Task: estimate the MACE-MPA-0 (machine-learned potential) result for CaIn<sub>2</sub>SnO<sub>6</sub> (R3, rhombohedral).
Answer: ΔE<sub>f</sub> -2.05 eV atom⁻¹

Task: estimate the r2SCAN meta-GGA result for Ta<sub>3</sub>V<sub>3</sub>Se<sub>4</sub> (Amm2, orthorhombic) (remark: doubtful: it includes the strain energy of another functional's geometry).
Answer: ΔE<sub>f</sub> -0.56 eV atom⁻¹

Task: estimate the r2SCAN+SOC result for Ti2VAu (Ama2) (remark: doubtful: it includes the strain energy of another functional's geometry).
Answer: ΔE<sub>f</sub> -0.34 eV atom⁻¹

Task: estimate the BLYP result for Hf<sub>3</sub>BC<sub>3</sub> (P4/mmm, tetragonal).
Answer: ΔE<sub>f</sub> -0.87 eV atom⁻¹

Q: What does r2SCAN meta-GGA give for Ba<sub>2</sub>SrSc (Pmmm, orthorhombic)?
A: The ΔE<sub>f</sub> is 0.32 eV atom⁻¹.

Task: estimate the r2SCAN meta-GGA result for La<sub>3</sub>P<sub>2</sub>S (Immm, orthorhombic).
Answer: ΔE<sub>f</sub> -2.10 eV atom⁻¹

Task: estimate the GGA-PBEsol result for Pb<sub>4</sub>GeSe<sub>2</sub>Te<sub>3</sub> (R3m, rhombohedral).
Answer: ΔE<sub>f</sub> -0.37 eV atom⁻¹

Task: estimate the GGA-PBEsol result for Na2BiInS4 (P2/m).
Answer: ΔE<sub>f</sub> -0.84 eV atom⁻¹

Task: estimate the GGA-PBEsol result for MgSe<sub>2</sub> (C2/m, monoclinic).
Answer: ΔE<sub>f</sub> -0.73 eV atom⁻¹

Q: What does HSE06 hybrid DFT give for HfCo<sub>2</sub>ZnGe<sub>2</sub> (P-3m1, trigonal) (remark: doubtful: it includes the strain energy of another functional's geometry)?
A: The ΔE<sub>f</sub> is -0.13 eV atom⁻¹.

Q: What does HSE06 hybrid DFT give for Al<sub>4</sub>ZnGa (P4/mmm, tetragonal)?
A: The ΔE<sub>f</sub> is 0.05 eV atom⁻¹.

Q: What does GGA-PBEsol give for SrAlPd<sub>2</sub>Ga (I-4m2, tetragonal)?
A: The ΔE<sub>f</sub> is -0.68 eV atom⁻¹.